Simulation summary

compound; symmetry; method; cell volume per atom [A^3/atom]
As4GeS8; F-43m; DFT (r2SCAN); 22.7